Simulation summary

1. amorphous InGaZnO4, In atom (with a share of the trapped electrons; neighbours O at 2.10, 2.17, 2.31 and 2.33 Å; nearest metal Zn at 2.57 Å; 1.66 Å from the defect) at an O vacancy (charge 0; the missing O was bonded to 3 In and 1 Zn; nearest metals In at 1.7 Å, Zn at 1.7 Å, In at 2.3 Å, In at 2.6 Å and Ga at 3.6 Å): r2SCAN (remark: such values missed their lab check, which had only other elements; a learned potential made the glass) C_Q (e²qQ/h) of ¹¹⁵In -296 MHz, asymmetry parameter of the nuclear quadrupole interaction 0.54